rhombohedral hafnium titanium chromium nitride HfTi2Cr2N5 (R3m, no. 160); TASK (remark: doubtful); density of states within about 0.2 eV of the Fermi level 0.290 states/eV per atom; spin polarisation near the Fermi level -2.60 %; largest spin moment on one atom 2.981 μB